Calculated properties

## Al2C4TaTi5 (#156), biaxial ε_∥ = -1.2%, (0001) plane
r2SCAN meta-GGA results
unit-cell edge length a: 3.045 angstrom
c-axis lattice parameter: 18.75 angstrom
D_calc: 5.760 g/cm3
mean nearest-neighbor separation: 2.231 angstrom
minimum first-shell distance around Al: 2.866 angstrom
longest Al bond length in the first coordination shell: 3.045 angstrom